cubic gallium monophosphide, pressurized to 2 GPa
functional: PW91
directionally averaged hole effective mass (harmonic mean): 0.213 m_0
measured: GaP (F-43m) at ambient pressure: hole mass = 0.5 m_e (mean value)

rock-salt SrS (Fm-3m), +1.2% biaxial strain in the (001) plane
functional: PW91
directionally averaged hole effective mass (harmonic mean): 0.526 m_0

zincblende zinc telluride, pressurized to 3 GPa
functional: DFT (PBE)
calculated smallest direct gap: 1.392 eV
measured: ZnTe (sphalerite, F-43m) at ambient pressure: band gap = 2.2 eV

TiSnS4 (I-4), on the lattice of ZrSnS4
functional: DFT (PBEsol)
electron band mass: 0.64 m_0